Within HSE06 on r²SCAN geometries, an In atom (bonded to 5 O; 3.98 Å from the defect) at interstitial H (charge -1; as a hydroxyl; nearest metals Zn at 2.4 Å, Ga at 2.4 Å, Zn at 2.5 Å, In at 2.7 Å and In at 2.8 Å) in amorphous InGaZnO4 (remark: such values missed their lab check, which had only other elements; a learned potential made the glass; metals trap two of the electrons, and in HSE06 such forms are almost never as stable as charge +1) is found to have a C_Q (e²qQ/h) of ¹¹⁵In of 249 MHz.